Computed values

According to LAK ΔSCF on r2SCAN geometries, a Ga atom (neighbours O at 1.80, 1.84 and 1.93 Å; H at 1.65 Å; nearest metal Zn at 3.05 Å; 1.65 Å from the defect) at an O vacancy holding one H (charge +1; as H on metal; the missing O was bonded to 1 In, 1 Ga and 2 Zn; nearest metals Ga at 1.9 Å, Zn at 2.1 Å, Zn at 2.5 Å, In at 2.6 Å and Ga at 3.5 Å) in amorphous InGaZnO4 generated with a cooling rate of 3 K/ps (remark: not checked against measurements; a learned potential made the glass; without the cell's charged background, about 0.2 eV higher per unit of positive charge) has a core-electron binding energy shift ΔCEBE of Ga 2p from the Ga mean in the defect-free film of -0.04 eV.
At the r2SCAN+rVV10 level, the ligand transfer F* + Al(CH3)3 → CH3* + AlF(CH3)2, which hands CH3 to a top Hf atom (originally bonded to 6 F) on HfF4(100) (1.52 nm^2 surface supercell) (remark: not checked against measurements) shows an energy of adsorption before the reaction step (negative if bound) of -1.51 eV, a ΔE (separated reactants → separated products) of 0.18 eV, a reaction energy before product desorption, relative to the separated reactants of -1.78 eV and an E_des(product) of 1.96 eV.
At the rev-vdW-DF2 level, the reaction Ni(cyclo[CCHCHCHCH])(Cp)* → Ni(Cp)* + cyclo[CCHCHCHCH]* on Ni(111) (remark: this method missed its lab check; no saddle, and the path may rise further) shows a barrier along the proposed path, relative to the adsorbed reactant of 0.83 eV.
According to DD-PBE0 on HSE06 geometries, an As substitutional on Zr (As_Zr) in baddeleyite (zirconium oxide) (charge state -2, total spin 1/2, approximate point group C1) (remark: this charge is never the stable one) has a total arsenic spin population of 0.60 electrons, a total oxygen spin population of 0.32 electrons and a total zirconium spin population of 0.08 electrons.
At the r2SCAN+rVV10 level, an unsupported (111) nanosheet comprising 5 cationic layers of orthorhombic Pca21-Hf0.5Zr0.5O2 (polar c axis, layer-by-layer Hf/Zr ordering, NH2⁻ and H⁺ adsorbed on the positive and negative faces respectively, each at 1 per 45 Å²) (remark: not checked against measurements) shows a surface stress f along the 7.14 Å cell axis (f > 0 for tension) of 5.32 N/m, a tension-positive surface stress at right angles to the cell's 7.14 Å side of 2.62 N/m and a magnitude of the surface shear stress along the 7.14 Å cell edge of 0.10 N/m.
According to rev-vdW-DF2//r2SCAN+rVV10, the reaction Si2H6(g) → SiH3* + SiH3* (dissociative adsorption) at two neighbouring rebonded atoms at a step's foot (bare Si and bare Si) on otherwise H-covered Si(001)-2×1 with rebonded SB steps (4.73 nm² cell) (remark: not checked against measurements) has an energy of adsorption before reaction, with negative values for bound states of -0.44 eV and an energy of reaction, from isolated reactants to product of -2.74 eV.
At the r2SCAN+rVV10//rev-vdW-DF2 level, the Langmuir–Hinshelwood step cyclo[C(C(CH3)2)CHCHC(CH3)CHCH](a) + O(a) → cyclo[C(C(CH2)(CH3))CHCHC(CH3)CHCH](a) + OH(a) over Ru(10-11) (remark: not checked against measurements) shows a surface reaction energy ΔE, each adsorbate in its own cell of -0.16 eV.
At the transition-state theory on ωB97M-V//r2SCAN+rVV10 level, (cyclopentadienyl)trimethoxohafnium adsorbed on a full inhibitor layer of bis(dimethylamino)dimethylsilane (bound by SiMe2(NMe2)2 + H* → SiC4H12N* + C2H7N; 1.7 per nm²) on a-HfO2 (6.7 OH/nm²) (simulation cell cross-section 1.19 nm²) (remark: not checked against measurements; one patch of a glass that a learned potential made; with estimated vibrations) shows an Arrhenius activation energy for molecular desorption (250 °C) of 0.83 eV, a log10 of the rate constant for non-dissociative desorption in s⁻¹ at 150 °C of 8.4, a log10 of the rate constant for non-dissociative desorption in s⁻¹ at 250 °C of 10.3 and a log10 of the rate constant for non-dissociative desorption in s⁻¹ at 350 °C of 11.6.